{"formula": "CdZn3Se2STe", "sg": "Cmm2", "xc": "HSE06@PBE", "calculated bandgap [eV]": 1.6}